Computed values

amorphous InGaZnO4, O atom (bonded to 2 Ga and 1 Zn; 2.53 Å from the defect) at interstitial H (charge -1; as a hydroxyl; nearest metals Zn at 2.2 Å, Ga at 2.4 Å, Ga at 2.6 Å, In at 2.7 Å and Ga at 3.1 Å) by LAK on r2SCAN geometries (remark: such values missed their lab check; a learned potential made the glass; the structure isn't a minimum in HSE06; metals trap two of the electrons, and in HSE06 such forms are almost never as stable as charge +1; includes a lasting rearrangement of the glass; the sign means little, as η is near 1) => ¹⁷O quadrupolar coupling constant C_Q -5.43 MHz